Calculated properties

ScRe3N6 [P6_322] was studied in r2SCAN, where its heat of formation equals -0.64 eV/atom.
Within r2SCAN, NbRhSi [Pnma] is found to have a heat of formation of -0.93 eV/atom.
Within r2SCAN, Li3SeF [Pm-3m] is found to have a heat of formation of -2.06 eV/atom.
FrRb11(OCN)11(SCN) [P1] was studied in r2SCANh, where its heat of formation equals -1.01 eV/atom.
LaPaO4 [Fd-3m] was studied in r2SCAN, where its heat of formation equals -3.97 eV/atom.
Within r2SCAN, Rh3Ir3GeAs3 [P-6m2] is found to have a heat of formation of -0.30 eV/atom.
Within r2SCAN+rVV10, Cs4HfO4 [Ibam] is found to have a heat of formation of -2.20 eV/atom.
Within r2SCAN, NaTaWS4 [Pmmn] is found to have a heat of formation of -1.23 eV/atom.
Within r2SCAN+rVV10, Na2Sr7O8 [P-3m1] is found to have a heat of formation of -2.74 eV/atom.
Within r2SCAN, HfAg [Cmcm] is found to have a heat of formation of 0.10 eV/atom.
Within HSE06+D3, Cs2Ag2TeS [Pmma] is found to have a heat of formation of -0.73 eV/atom.
Within r2SCAN, Ca7Pb2Ge7F48 [R3] is found to have a heat of formation of -3.17 eV/atom.